We ran optB88-vdW//r²SCAN+rVV10 on Mo(CO)6 adsorbed on (101) face of α-cristobalite (SiO<sub>2</sub>) bearing 4.9 silicon–hydrogen bonds per square nanometer (1.63 nm² cell) (remark: not checked against measurements) and found that its molecular ΔE<sub>ads</sub> (negative for binding) is -0.52 eV.
We ran rev-vdW-DF2//r²SCAN+rVV10 on the reaction Ru(tmm)(CO)3 → C7H5O3Ru* + H* (by C-H scission; Ru(tmm)(CO)3 = tricarbonyl(trimethylenemethane)ruthenium) on pristine Cu(110) (1.08 nm² cell) (remark: r2SCAN+rVV10 missed its lab check on barriers; a higher saddle may lie on the way) and found that its TS energy relative to separated reactants is -0.98 eV.